Simulation summary

Si2Cl6 adsorbed on Si-terminated Mo3Si(110) precovered with 7.4 Cl per nm², 1.35 nm² cell; rev-vdW-DF2 (remark: this method missed its lab check on clean surfaces; it binds differently on the clean surface); change in adsorption energy relative to the clean surface (positive = weaker binding): 0.21 eV
CH3CH2I adsorbed on Ru(0001) precovered with 1.9 chd per nm², 1.59 nm² cell, chd: 1,3-cyclohexadiene; r2SCAN+rVV10//rev-vdW-DF2 (remark: the same calculation in rev-vdW-DF2 missed its lab check on clean surfaces; the clean surface's cell may differ in width); change in adsorption energy relative to the clean surface (positive = weaker binding): 0.37 eV
SiCl4* on Ni/Si-terminated NiSi(111) precovered with 7.8 Ni*/nm², lateral cell area: 1.16 nm²; r2SCAN+rVV10//rev-vdW-DF2 (remark: the same calculation in rev-vdW-DF2 missed its lab check on clean surfaces; it binds differently on the clean surface); change in adsorption energy relative to the clean surface (positive = weaker binding): -0.68 eV
SiH3SiHSiH3 adsorbed on Si-terminated MnP-type RhSi(011) (axes b < a < c) precovered with 12.6 Si per nm², 1.58 nm² cell; r2SCAN+rVV10//rev-vdW-DF2 (remark: the same calculation in rev-vdW-DF2 missed its lab check on clean surfaces; an adsorbate has partly split; the search may have missed a lower arrangement of the layer; the clean surface was searched harder than the layer); change in adsorption energy relative to the clean surface (positive = weaker binding): 1.11 eV
SiH3N(CH3)2 adsorbed on Si-terminated tetragonal MoSi2(112) precovered with 3.6 (Cp) per nm², 1.65 nm² cell; RPBE//rev-vdW-DF2 (remark: the same calculation in rev-vdW-DF2 missed its lab check on clean surfaces; the search may have missed a lower arrangement of the layer; the clean surface's cell may differ in width; it binds differently on the clean surface); change in adsorption energy relative to the clean surface (positive = weaker binding): 0.58 eV
WO2Cl2 on Si-terminated tetragonal WSi2(112) in the presence of preadsorbed oxygen (12.9 × 10¹⁴ atoms/cm²), lateral cell area: 1.24 nm²; r2SCAN+rVV10//rev-vdW-DF2 (remark: the same calculation in rev-vdW-DF2 missed its lab check on clean surfaces; the surface itself rearranges; an adsorbed state may be short-lived; it may split as it lands; may include a further rebuilding of the surface; it binds differently on the clean surface); change in adsorption energy relative to the clean surface (positive = weaker binding): 2.03 eV
AlH3(N(CH3)3) adsorbed on Mo(110) precovered with 3.6 N(CH3)2 per nm², lateral cell area: 1.12 nm²; optB88-vdW//rev-vdW-DF2 (remark: the same calculation in rev-vdW-DF2 missed its lab check on clean surfaces; the layer rearranges into a higher form than its reference, and a lower one may exist; it may split as it lands; an adsorbed state may be short-lived); change in adsorption energy relative to the clean surface (positive = weaker binding): 1.23 eV
IrCp(CO)2 adsorbed on Ir(211) precovered with 1.6 (Cp) per nm², 1.82 nm² cell; rev-vdW-DF2 (remark: this method missed its lab check on clean surfaces; an adsorbate's ring lies on the surface, and has nearly left its metal; a pose with a barely broken bond is lower; an adsorbed state may be short-lived; it may split as it lands); change in adsorption energy relative to the clean surface (positive = weaker binding): 0.30 eV
CH3CHOH on the methylcyclopentadienyl-modified Rh(111) slab (initial MeCp surface density 1.9 per nm²), lateral cell area: 1.57 nm²; rev-vdW-DF2 (remark: this method missed its lab check on clean surfaces; the clean surface's cell may differ in width); change in adsorption energy relative to the clean surface (positive = weaker binding): 0.14 eV
SiH2I2 adsorbed on the F-precovered Si-terminated C54-TiSi2(111) surface (15.4 F/nm²), lateral cell area: 1.36 nm²; r2SCAN+rVV10//rev-vdW-DF2 (remark: the same calculation in rev-vdW-DF2 missed its lab check on clean surfaces; the surface itself rearranges; the layer rearranges into a lower form than its reference; a pose with a barely broken bond is lower; an adsorbed state may be short-lived; it may split as it lands; the layer has a lower arrangement that the search missed; may include a further rebuilding of the surface; it binds differently on the clean surface); change in adsorption energy relative to the clean surface (positive = weaker binding): 0.04 eV
SiH3CH3 adsorbed on Si-terminated NbSi2(10-12) precovered with 3.9 N(CH3)2 per nm², 1.53 nm² cell; optB88-vdW//rev-vdW-DF2 (remark: the same calculation in rev-vdW-DF2 missed its lab check on clean surfaces; an adsorbed state may be short-lived; it binds differently on the clean surface); change in adsorption energy relative to the clean surface (positive = weaker binding): 0.30 eV
SiH3N(CH3)2/iPr-amd-covered CoSi2(111) (Si-terminated, 1.3 iPr-amd/nm²), 1.49 nm² cell, iPr-amd: N,N'-diisopropylacetamidinate; rev-vdW-DF2 (remark: this method missed its lab check on clean surfaces; it may split as it lands; the clean surface's cell may differ in width); change in adsorption energy relative to the clean surface (positive = weaker binding): 0.70 eV
Al(CH3CH(CH2)CH3)3 adsorbed on Al/Sc-terminated Al3Sc(111) precovered with 5.4 I per nm², lateral cell area: 2.03 nm²; RPBE//rev-vdW-DF2 (remark: the same calculation in rev-vdW-DF2 missed its lab check on clean surfaces; it binds differently on the clean surface); change in adsorption energy relative to the clean surface (positive = weaker binding): 0.33 eV
adsorbed SiH3N(CH3)2 on CoSi(100) (mixed Co/Si termination, N(CH3)2 precoverage 3.4 nm⁻²), lateral cell area: 1.17 nm²; optB88-vdW//rev-vdW-DF2 (remark: the same calculation in rev-vdW-DF2 missed its lab check on clean surfaces; the layer rearranges into a higher form than its reference, and a lower one may exist; it may split as it lands; an adsorbed state may be short-lived); change in adsorption energy relative to the clean surface (positive = weaker binding): 0.83 eV
Al(CH3)2Cl adsorbed on Al-terminated RuAl(100) precovered with 2.5 Me-amd per nm², 1.61 nm² cell, Me-amd: N,N'-dimethylacetamidinate; r2SCAN+rVV10//rev-vdW-DF2 (remark: the same calculation in rev-vdW-DF2 missed its lab check on clean surfaces; the clean surface's cell may differ in width); change in adsorption energy relative to the clean surface (positive = weaker binding): 0.29 eV
adsorbed CH3C(C)NC on CoAl(110) (mixed Al/Co termination, AlCl precoverage 3.3 nm⁻²), lateral cell area: 0.91 nm²; RPBE//rev-vdW-DF2 (remark: the same calculation in rev-vdW-DF2 missed its lab check on clean surfaces; the program warned about an electronic state); change in adsorption energy relative to the clean surface (positive = weaker binding): 0.11 eV
Cu(hfac)(cod) adsorbed on Al-terminated θ-CuAl2(001) precovered with 21.9 Cu per nm², 1.83 nm² cell, cod: 1,5-cyclooctadiene, hfac: hexafluoroacetylacetonate; RPBE//rev-vdW-DF2 (remark: the same calculation in rev-vdW-DF2 missed its lab check on clean surfaces; the surface itself rearranges; the layer rearranges into a lower form than its reference; an adsorbed state may be short-lived; it may split as it lands; a bond is so stretched that an adsorbate may be little more than its pieces; the layer is metastable; the clean surface was searched harder than the layer); change in adsorption energy relative to the clean surface (positive = weaker binding): 0.99 eV